Simulation summary

Q: What does PBE+D3(BJ) give for tetragonal ZnSnO2 (P4mm) (P = 0.5 GPa)?
A: The m_e* is 0.50 m_e.

Task: estimate the PBE+D3(BJ) result for BiSeI (Pnma).
Answer: m_e* 0.27 m_e